| compound | system | functional | remark | nearest Ir neighbor distance of the W solute [Å] | W solute charge from Bader analysis [e] | atomic magnetic moment of the W solute, Hirshfeld partitioning [μ_B] | Voronoi cell volume of the W solute [Å3] |
|---|---|---|---|---|---|---|---|
| W at the coincidence heterointerface of Ir(111) on Si-terminated 3C-SiC(111) | optimal segregation site, A = 0.77 nm² per solute, coincidence lattice of 4:3 surface meshes, azimuthal rotation 30°, SiC strained by 1.9% and 1.9% | DFT (r2SCAN) | an idealized interface, with no sites tried inside the SiC | 2.64 | 1.38 | 0.00 | 14.0 |